DFT results

HSE06 hybrid DFT gives PSiF7 [P-1] a computed bandgap energy of 5.10 eV.
LAK gives HfLaSbO6 [P312] (+1% biaxial strain in the (11-20) plane) a computed bandgap energy of 4.15 eV.